DFT results

At the HISS level, the H–H complex (H_i–H_i) in baddeleyite-type hafnium oxide (spin state with total moment 1 μB for defect charge -1 and 0 μB for defect charge -2, metastable form of the defect at charge -2) (remark: one charge is never the lowest (negative U); the pair isn't bound at some charges; such values missed their lab check) shows a relaxation energy (charge -1, from the geometry of charge -2) of 2.81 eV and a relaxation energy (charge -2, from the geometry of charge -1) of 2.45 eV.
According to HISS, Sb on Si's site in β-Si3N4 in P63/m (net spin 0 μB at charge -1 and 1 μB at charge -2) (remark: it has rearranged away from the named sites; such values missed their lab check) has a relaxation energy (charge -1, from the geometry of charge -2) of 1.23 eV, a Huang Rhys factor (charge -1, from the geometry of charge -2) of 27, an effective phonon energy (charge -1, along the -1/-2 configuration coordinate) of 40 meV, a relaxation energy (charge -2, from the geometry of charge -1) of 1.06 eV, a Huang Rhys factor (charge -2, from the geometry of charge -1) of 30 and an effective phonon energy (charge -2, along the -1/-2 configuration coordinate) of 31 meV.